Pt2Ir2La2P3 (No. 119), neutral missing P atom (4-fold site), calculated in a cell of 36 atoms by HSE12 -> D(E) averaged from about 0.4 eV below to about 0.4 eV above EF 0.261 states/eV per atom
Zn2IrSr (No. 166) by LDA (remark: doubtful: it includes the strain energy of another functional's geometry) -> formation enthalpy -0.3 eV per atom
tungsten digermanide (WGe2) (No. 62), (001)-oriented surface, 4.3 Å thick film by PBEsol -> surface energy 2.0 J m-2
Al3Cu2NiHf2Sc (No. 38), (010)-oriented surface, 5.6 Å thick film by r2SCAN -> workfunction 3.5 eV
Al2PdPt8 (No. 12), (001)-oriented surface, 11.9 Å thick film by HSE06 -> D(E) averaged from about 0.2 eV below to about 0.2 eV above EF 0.561 states/eV per atom
cohenite (triiron carbide) by r2SCAN+rVV10 -> D(E) averaged from about 0.4 eV below to about 0.4 eV above EF 0.574 states/eV per atom, spin polarization ratio near the Fermi energy -39.21 %, largest single-site spin moment (m_max) 2.515 μB
SiO2 (Ibam) by TASK -> median ħω of optical transitions 16.83 eV
In4PSb3 (R3m), (11-20) surface, 9.0 Å film by HSE06 -> E_vac − E_VBM 5.1 eV
CrPd3Pt (Cm) by PBEsol -> bulk modulus K 199 GPa
beta-divanadium pentoxide by optB86b-vdW -> calculated widest band gap in the vicinity of the Fermi level 1.445 eV, calculated energy separation between the highest filled and lowest empty states 1.445 eV [measured: V2O5 (Pmmn): band gap = 2.23 eV]
ZnHg2STe2 (No. 119), (100)-oriented surface, 6.5 Å thick film by PBEsol -> electron affinity χ 4.3 eV
Ti2AlN (P63/mmc), Na substituting for Ti, 1 in 16 by OFR2 -> D(E) averaged from about 0.4 eV below to about 0.4 eV above EF 0.433 states/eV per atom
ZrTi3Ge2 (I4mm) by PBEsol -> average volume per atom 17 Å³/atom
IrMn5 (No. 189), (10-10)-oriented surface, 15.1 Å thick film by LDA (remark: doubtful: it includes the strain energy of another functional's geometry) -> surface energy 4.0 J m-2
TaNiAl2, (110) film, about 8 Å thick (on the ordered crystal's own axes), with Ti for the outermost Al by r2SCAN -> workfunction 4.4 eV
VHfO4 (No. 14), (001)-oriented surface, 14.6 Å thick film by r2SCAN -> E_vac − E_VBM 4.8 eV